We ran r²SCAN on Eu2Co2O2SeS (P3m1) and found that its PDOS(EF) of europium 5d orbitals per eV per atom of Eu is 0.036, its PDOS(EF) of europium 4f orbitals per eV per atom of Eu is 1.20, its PDOS(EF) of cobalt 3d orbitals per eV per atom of Co is 0.13, its PDOS(EF) of oxygen 2p orbitals per eV per atom of O is 0.027, its PDOS(EF) of selenium 4p orbitals per eV per atom of Se is 0.016 and its PDOS(EF) of sulfur 3p orbitals per eV per atom of S is 0.016.
We ran r²SCAN on tetragonal YCoGe (P4/nmm) and found that its enthalpy of formation is -0.65 eV atom⁻¹.
We ran r²SCAN on rhombohedral SrPdZn₂ (R3m) and found that its Re εr at 633 nm wavelength is -9.9 and its imaginary part of the dielectric function at 633 nm is 5.4.
When trigonal TlNiSbCl₆ (P312) is calculated with HSE06, the size of the largest magnetic moment inside any nickel atomic sphere is 1.70 Bohr magnetons.
When tetragonal SrRuGa (P4/nmm) is calculated with r²SCAN, the bare conduction-electron plasma energy Ep is 3.15 eV, the minimum Drude plasma frequency over polarization directions is 2.39 eV, the energy of the lowest plasmon mode is 11.82 eV, the interband threshold energy Eib is 0.32 eV, the solar absorptivity of the opaque material is 57 % and the visible light transmission (VLT) through a 10 nm film is 31 %.
When monoclinic Ba₅WN₅ (C2/m) is calculated with r2SCAN+rVV10, the CBM effective mass is 2.10 m0.
When CuAu6Al2 (Fmmm) is calculated with r²SCAN, the Au–Al nearest-neighbor distance is 2.63 Å and the Cu–Au nearest-neighbor distance is 2.70 Å.
We ran r²SCAN on Na2BaSi4 (Ima2) and found that its K/μ is 1.74, its P-wave velocity VP is 4.35 km s⁻¹, its transverse speed of sound is 2.48 km s⁻¹, its mean acoustic wave velocity is 2.75 km s⁻¹, its characteristic Debye temperature Θ is 276 K and its minimum phonon thermal conductivity is 0.59 W/m-K.
We ran r2SCAN+U on monoclinic NiRhO₄ (P2/m) and found that its density of states at the Fermi level is 0.45 per eV per atom.
We ran r2SCAN+rVV10 on monoclinic C₁₄H₈Cl₂N₂O₂ (P2₁/c) and found that its calculated Eg is 2.12 eV.
When monoclinic Ag₃Al₅ (C2/m) is calculated with r²SCAN, the bare conduction-electron plasma energy Ep is 7.24 eV, the minimum Drude plasma frequency over polarization directions is 6.39 eV, the energy of the lowest plasmon mode is 13.71 eV, the −ε′/ε″ (633 nm) is 1.1, the solar absorptivity of the opaque material is 19 % and the visible light transmission (VLT) through a 10 nm film is 16 %.
When tetragonal RbIn₄I₅ (I4/m) is calculated with r2SCAN+rVV10 shifted to the HSE06 gap, the n∞ is 2.45, the electronic contribution to the dielectric constant is 5.98, the refractive index at 589 nm is 2.82, the long-wavelength Δn is 0.043, the refractive-index anisotropy at 589 nm is 0.164 and the direct optical absorption onset E_onset at 1 μm⁻¹ is 2.18 eV.